Computed values

| Crystal | System | Method | Remark | Energetically favored charge state with the Fermi level at the top of the valence band of amorphous In<sub>3</sub>GaZn<sub>2</sub>O<sub>8</sub> [e] | Most stable charge state when E<sub>F</sub> lies at the CBM of a-In<sub>3</sub>GaZn<sub>2</sub>O<sub>8</sub> [e] |
|---|---|---|---|---|---|
| extra O atom at an interstitial site near the amorphous Al<sub>2</sub>O<sub>3</sub>/amorphous In<sub>3</sub>GaZn<sub>2</sub>O<sub>8</sub> interface | position 2.3 Å into a-Al<sub>2</sub>O<sub>3</sub> from interface 1, 2 O nearest neighbours at charge +2, 1 Al + 1 In + 1 Zn nearest neighbours at charge -2 | HISS | one site in one model; shallow levels aren't counted; the defect moves or rebonds away from this site; its depth differs with its charge | 2 | -2 |